* a-InGaZnO₄ at a low density of 5.24 g/cm³, In atom (bonded to 4 O; 3.07 Å from the defect) at an O vacancy holding one H (charge +1; as H on metal; the missing O was bonded to 2 In, 1 Ga and 1 Zn; nearest metals Ga at 1.8 Å, Zn at 2.0 Å, In at 2.5 Å, In at 3.1 Å and In at 3.7 Å): r2SCAN (remark: not checked against measurements; a learned potential made the glass; without the cell's charged background, about 0.2 eV higher per unit of positive charge; with the core hole its sign may differ) initial-state In 1s binding-energy shift (relative to its element's mean in the defect-free film) 0.28 eV, initial-state In 1s binding-energy shift (relative to the same atom without the defect) -0.06 eV